With HSE06, we obtain for Co substituting for Cu in CuBS2 (I-42d) (1 in 8) a calculated ε(lowest unoccupied) − ε(highest occupied) of 1.688 eV, a net spin magnetization integrated over the cell of 2 μ_B and a largest on-site spin moment of 1.817 μ_B.
Calculations on substitutional Cl on the O site in Ba2Na2O2S4U (No. 2) (1 of 6 replaced) with DD-r2SCANH yield a calculated ε(lowest unoccupied) − ε(highest occupied) of 3.001 eV, a net spin magnetization integrated over the cell of 1 μ_B and a largest on-site spin moment of 0.885 μ_B.
Calculations on a neutral vacant Ge site (site 1 of 3) in ordered Ge0.75Si0.25 (No. 11) (+2% biaxial strain in the (001) plane ({10-10} of the parent hexagonal lattice), 32-atom supercell) with HSE06 (remark: doubtful: the moment doesn't fit the electron count, so bands are partly filled on this k-mesh) yield a calculated ε(lowest unoccupied) − ε(highest occupied) of 0.000 eV, a net spin magnetization integrated over the cell of 0.750 μ_B and a largest on-site spin moment of 0.198 μ_B.
With DD-RSH-CAM, we obtain for substitutional Hg on the In site in AlInN6Sc4 (No. 156) (1 of 4 replaced) a calculated ε(lowest unoccupied) − ε(highest occupied) of 0.000 eV.